the gas-phase reaction GeHI3 → GeHI2 + I by PBE0-D3(BJ) → Ge-I bond length to the leaving ligand in the reactant 2.501 angstrom, cumulative Wiberg-Mayer bond order of the leaving ligand to the remaining fragment 0.96, reciprocal of the compliance constant of the bond that breaks 170 N/m, net Bader charge on the leaving group in the reactant -0.30 e, De (frozen fragment geometries) 275 kJ/mol